## Cu1 In1 Pd2 (100) surface (I4/mmm, No. 139), 10.1 Å thick film
PET-OMat-S (machine-learned potential) results
surface energy σ: 1.23 J/m²